formula  space group  case  method  remark  result
GdCo<sub>3</sub>Pt<sub>2</sub>  No. 191  -  DFT (PBEsol)  -  net spin moment 2.00 μ_B/atom
BaPtS  No. 194  -  r2SCAN meta-GGA  -  average volume per atom 23.7 A^3/atom
Al<sub>3</sub>BN<sub>2</sub>P<sub>2</sub>  No. 8  -  rSCAN  doubtful: it includes the strain energy of another functional's geometry  formation energy per atom -0.85 eV per atom
BaRh<sub>3</sub>B<sub>2</sub>  No. 191  biaxially strained by -2% in the (0001) plane  DFT (PBEsol)  -  lowest zone-centre optic mode frequency (negative when imaginary) 91.15 cm^-1
Sr<sub>3</sub>STe<sub>2</sub>  No. 164  -  r2SCAN meta-GGA  -  crystallographic density D<sub>x</sub> 4.458 g cm⁻³; mean nearest-neighbour distance 3.214 Å; lattice parameter along the a axis 4.578 Å; c 11.29 Å; average distance from the Sr site to its 6 nearest neighbors 3.247 Å
wolframite-type NiMoO<sub>4</sub>  -  -  DFT (PBEsol)  not the ground state  average volume per atom 10.2 A^3/atom
Ga2AlP3  Pmm2  -  PET-OMAD-S (machine-learned potential)  -  average κ<sub>L</sub> at 300 K 35.80 W/mK; average κ<sub>L</sub> at 300 K (isotopically pure) 36.55 W/mK
Sc<sub>2</sub>Ni<sub>2</sub>Ge  No. 71  -  DFT (PBEsol)  -  lowest zone-centre optic mode frequency (negative when imaginary) 114.2 cm^-1
ordered In<sub>0.5</sub>GaAl<sub>0.5</sub>NAs  No. 6  under an applied pressure of 4 GPa  BEEF-vdW  -  mean density of states in a window of roughly ±0.2 eV centred on E<sub>F</sub> 0.140 states/eV per atom
RbK2YI6  R-3  -  DFT (PBEsol)  -  formation energy per atom -1.63 eV per atom
SrCdSn  No. 186  -  DFT-LDA  doubtful: it includes the strain energy of another functional's geometry  formation energy per atom -0.60 eV per atom
TiRhCuAl  No. 216  -  DFT (PBEsol)  -  single-crystal elastic constant C44 94.17 GPa; Voigt-Reuss-Hill Poisson ratio ν<sub>VRH</sub> 0.359; aggregate compressional wave velocity V<sub>P</sub> 5.865 km s⁻¹; transverse wave speed c<sub>T</sub> in a polycrystalline solid 2.747 km s⁻¹; Debye temperature from elastic constants 385.3 K
RbNaMgO<sub>2</sub>  No. 15  (001)-plane biaxial strain: +3%, cell clamped out of plane  r2SCAN meta-GGA  -  static relative permittivity 12.4
TaAs2  P6222  -  HSE06 hybrid DFT  -  formation energy per atom -0.16 eV per atom
Ta<sub>2</sub>WTi  No. 225  -  MS2  -  formation energy per atom 0.00 eV per atom
Cs<sub>2</sub>KMoCl<sub>6</sub>  No. 225  -  DFT (PBEsol)  -  largest atomic spin magnetic moment 2.117 μB
IrRuCu<sub>2</sub>Al<sub>4</sub>  No. 35  -  PET-OMat-S (machine-learned potential)  without LO-TO splitting  highest-frequency Γ mode without LO–TO splitting 488 cm^-1
Ti<sub>2</sub>MoAu  No. 123  -  DFT (PBEsol)  -  single-crystal elastic constant C13 125.2 GPa; single-crystal elastic constant C33 256.4 GPa; single-crystal elastic constant C44 34.94 GPa; Drude plasma energy ħω_p averaged over directions 4.398 eV; in-plane Drude plasma frequency 4.476 eV; c-axis Drude plasma frequency 4.238 eV
SrZnSn3  I4mm  -  rev-vdW-DF2  -  calculated band-gap energy 0.00 eV
IrPdO<sub>4</sub>  No. 65  -  SevenNet-0 (machine-learned potential)  -  average volume per atom 11.2 A^3/atom
CuPd<sub>2</sub>Al<sub>4</sub>  No. 65  -  rev-vdW-DF2  -  average volume per atom 15.2 A^3/atom
ordered Cd<sub>0.5</sub>Zn<sub>0.5</sub>S<sub>0.5</sub>Se<sub>0.5</sub>  No. 8  -  r2SCAN meta-GGA  -  static relative permittivity 9.5
Ba<sub>3</sub>PtO<sub>4</sub>  No. 139  -  rSCAN  doubtful: it includes the strain energy of another functional's geometry  formation energy per atom -2.22 eV per atom
ordered Hg<sub>0.5</sub>Zn<sub>0.5</sub>S  No. 33  -  HSE06 hybrid DFT  -  formation energy per atom -0.61 eV per atom